First-principles data

Calculations on an N atom (in C3H10NSi; bonded to H and Si, and to Si of the surface) of reacted SiMe3(NHSiMe3) (split into C3H9Si (on Si) and C3H10NSi (on Si)) on bare NiSi (010) substrate (Pnma axes, b < a, c) (coverage 0.44 × 10¹⁴ cm⁻²) with r²SCAN+rVV10 (remark: the thin slab distorts; the surface is metastable, as it has a lower form; other products may be lower) yield a bond length N-H of 1.01 Å, a bond length N-Si of 1.75 Å, a bond length N-Si (to the surface) of 1.72 Å and a height above the adsorbate-free surface's top heavy atom of 1.8 Å.